We ran r²SCAN+rVV10 on the band of the antisymmetric Si-N stretch of NH bonded to two Si (mixed with the rock of NH2 bonded to Si; one mode per cell) at the reacting site after the step N-H* + Hf(NEtMe)4 → N-Hf(NEtMe)3* + HNEtMe on β-Si3N4(0001) with 6.0 NH2/nm² and 6.0 NH/nm² (1.5 nm² per periodic cell) (remark: not checked against measurements; the product may have lower forms) and found that its surface-normal component of the infrared intensity per cell is 1.9 km/mol.
When the band of the bend of SiH bonded to three Si (8 modes per cell) at the reacting site after the step Si-H* + MoO2Cl2 → Si-MoO2Cl* + HCl on Si(110), with one H on each top Si atom (1.3 nm² cell) is calculated with rev-vdW-DF2 (remark: not checked against measurements; the product may have lower forms), the surface-normal component of the infrared intensity per cell is 4.1 km/mol.
We ran PBEsol on the band of the antisymmetric C-H stretch of CH3 bonded to Si (4 modes per cell) at the reacting site after the step O-H* + SiMe2(NMe2)2 → O-SiMe2(NMe2)* + HNMe2 on α-cristobalite SiO2(101) with 4.9 single silanols per nm² (1.6 nm² cell) (remark: not checked against measurements; the product may have lower forms) and found that its surface-normal component of the infrared intensity per cell is 2.5 km/mol.
We ran PBEsol on the band of the C-H stretch of CH bonded to two C (the lower in wavenumber of 2 such; 2 modes per cell) at the reacting site after the step O-H* + Hf(MeCp)2Me(OMe) → O-Hf(MeCp)2(OMe)* + CH4 on hydroxylated α-Al2O3(0001) surface with 15.3 bridging OH groups per nm² (1.4 nm² per periodic cell) (remark: not checked against measurements; the product may have lower forms) and found that its surface-normal component of the infrared intensity per cell is 6.0 km/mol.